Calculations on TaWAs2 (space group Pmc21) (1 + 1 superlattice) with MS-PBEl yield a formation energy of -0.25 eV per atom.